Computed values

## sodium calcium germanide (Na2CaGe) in Fm-3m
r2SCAN results
ρ: 2.776 g/cc
mean nearest-neighbour distance: 3.135 Å
unit cell dimension a: 7.241 Å
⟨d⟩ from the Na site to its 8 NNs: 3.135 Å